Computed values

Crystal; System; Theory; Remark; Infrared intensity (per cell, summed over both in-plane directions) [km/mol]
Si(001)-2x1 with a chemisorbed Cl layer; "band of the Si-Cl stretch of Cl bonded to Si (mixed with the Si-Si stretch of Si bonded to three Cl and Si; one mode per cell) at the reacting site after the step SiCl2(g) + Cl* → SiCl3* (at a surface Si atom), simulation cell of 2.4 nm²"; DFT (PBEsol); "not checked against measurements; the product may have lower forms; rough, from few k-points"; 150